DFT results

## monoclinic zirconium oxide, Ir atom occupying a Zr lattice site, charge +2, spin 3/2, about C1 symmetry, nucleus: Zr with 7 O at 2.03 to 2.42 Å, 3.4 Å from the atom with the most spin
r2SCAN on HSE06 geometries results
net spin on the atom (in its Voronoi cell): 0.005 electrons

## 4H-carborundum in #186, C self-interstitial paired with a Mg atom occupying a Si lattice site, 4H polytype, charge -1, spin 1/2, on the quasi-cubic site of Si, about Cs symmetry, nucleus: Si with 4 C at 1.82 to 1.91 Å, 3.28 Å from the atom with the most spin, mean of 2 alike
PBEsol on HSE06 geometries results
net spin on the atom (in its Voronoi cell): 0.007 electrons

## α-quartz silicon dioxide in #154, Sn atom occupying a Si lattice site paired with a Hf atom occupying a Si lattice site, charge +1, spin 1/2, about C1 symmetry, nucleus: Sn with 4 O at 1.90 to 2.01 Å, part of the defect, 2.01 Å from the atom with the most spin
DD-PBE0 on HSE06 geometries results
net spin on the atom (in its Voronoi cell): -0.008 electrons

## germanium (Ge), substitutional Y, at the measured lattice, charge 0, spin 1/2, about C3v symmetry, nucleus: Y with 10 Ge at 2.69 to 3.58 Å, part of the defect, 3.58 Å from the atom with the most spin
r2SCAN on HSE06 geometries results
remark: this charge is never the stable one; probably depends on the cell's size; sensitive to the k-mesh
net spin on the atom (in its Voronoi cell): 0.012 electrons

## hafnium orthosilicate (HfSiO₄) in #141, O monovacancy paired with a La atom occupying a Hf lattice site, charge +2, spin 1/2, about C1 symmetry, nucleus: Hf with 8 O at 2.04 to 2.29 Å, 2.1 Å from the atom with the most spin
r2SCAN on HSE06 geometries results
remark: the defect's images may have set the spin's place
net spin on the atom (in its Voronoi cell): -0.011 electrons

## anatase (titania), N atom occupying an O lattice site paired with a N atom occupying an O lattice site, charge +1, spin 1/2, about Cs symmetry, nucleus: Ti with 4 O at 1.84 to 1.93 Å and 2 N at 1.90 to 2.23 Å, 2.23 Å from the atom with the most spin
r2SCAN on HSE06 geometries results
remark: this charge is never the stable one
net spin on the atom (in its Voronoi cell): 0.010 electrons

## monoclinic HfO2 in P21/c, Sc on Hf's site next to Zr on Hf's site, charge 0, spin 1/2, about C1 symmetry, nucleus: Hf with 7 O at 2.04 to 2.23 Å, 2.23 Å from the atom with the most spin
r2SCAN on HSE06 geometries results
net spin on the atom (in its Voronoi cell): -0.012 electrons

## monoclinic gallia, S atom occupying an O lattice site paired with a Li atom occupying a Ga lattice site, charge +1, spin 1/2, on the Ga site with 4 O at a mean 1.84 Å and the O site with 3 Ga at a mean 1.91 Å, about C1 symmetry, nucleus: Ga with 5 O at 1.93 to 2.07 Å and 1 S at 2.38 Å, 2.38 Å from the atom with the most spin
PBEsol on HSE06 geometries results
remark: this charge is never the stable one
net spin on the atom (in its Voronoi cell): -0.001 electrons